1. solution-phase (water) oxidation of the Si-C bond of Si(OH)<sub>2</sub>F-CH<sub>3</sub>, a low-k organosilicate cluster model, by HO<sub>2</sub>⁻, extra explicit H2O: 3, etchant: 1 mol/L, reaction type: multistep oxidation: ωB97M-V/SMD//B3LYP-D4 (remark: this method missed its lab check; probably too high, as this functional overestimates saddles with a long O-O bond) E<sub>el</sub>(TS2) − E<sub>el</sub>(separated reactants) for C-O bond formation, Si-C and O-O bond cleavage and H transfer 45.2 kJ mol⁻¹
2. aqueous-phase scission of the silicon–germanium bond in SiH<sub>2</sub>(GeH<sub>3</sub>)-GeH<sub>3</sub> (a molecular model for SiGe) by the F⁻ ion, 4 extra explicit H2O, [etchant] = 1 M, associative pathway: ωB97M-V/SMD//B3LYP-D4 (remark: this method missed its lab check; no saddle was found, so a constrained structure stands in for it) electronic energy of TS2 (Si-Ge bond cleavage) relative to the separated reactants 13.7 kJ mol⁻¹, relative electronic energy of TS3 (Si–O bond forming, separated reactants = 0) 16.2 kJ mol⁻¹